Computed values

Y4ZnSe3 (space group I4/mmm) was studied in r2SCAN, where its formation energy per atom equals -1.64 eV per atom.

Within HSE06, Li3TaO4 (space group P2/c) is found to have a formation energy per atom of -2.58 eV per atom.

Within r2SCAN, Ag₈Ga₄Sr (space group I4/mmm) is found to have a formation energy per atom of -0.14 eV per atom.

Sc2SnO2 (space group I4/mmm) was studied in r2SCAN, where its formation energy per atom equals -2.68 eV per atom.

Within r²SCAN+rVV10, Ag₃Hg₂In₃Te₈ (space group P4̄) is found to have a formation energy per atom of -0.28 eV per atom.

RbAsO2 (space group Pbcm) was studied in r²SCAN+rVV10, where its formation energy per atom equals -1.68 eV per atom.

Within r²SCAN+rVV10, BaBi₂Li₄ (space group R3̄m) is found to have a formation energy per atom of -0.81 eV per atom.

chalcopyrite BeP₂Sn was studied in r²SCAN+rVV10, where its formation energy per atom equals -0.30 eV per atom.